First-principles data

r2SCAN ΔSCF on r2SCAN+rVV10 geometries gives a surface Ge atom (bonded to 3 Ge, and to As of the adsorbate; 0.4 Å below the adsorbate-free surface's top heavy atom) beside reacted AsH3 (split into AsH2 (on Ge) and H (on Ge)) on bare (100)-oriented germanium surface with asymmetric dimers in a primitive (2×2) pattern (coverage 0.78 per nm²) (remark: its lab check passed, but had no case like this; a 3p hole stands in for the 3d one; other products may be lower) a Ge 3d5/2 BE (vs. E_vac of the adsorbate-free surface, one-point calibration to experiment) of 33.52 eV, a Ge 3d5/2 binding energy shift relative to the substrate peak of -0.28 eV, an initial-state Ge 3d5/2 chemical shift referenced to the substrate signal of -0.35 eV and a core-hole screening contribution to the Ge 3d5/2 BE shift relative to the substrate signal of 0.07 eV.